Simulation summary

Formula	Symmetry	Case	Functional	Result
rock-salt ScP	Fm-3m	(001) surface, 10.6 Å film	PBE	E_vac − EF 4.36 eV
HfZrSi₂O₈	I-4	-	PBE	volume 10.0 Å^3/atom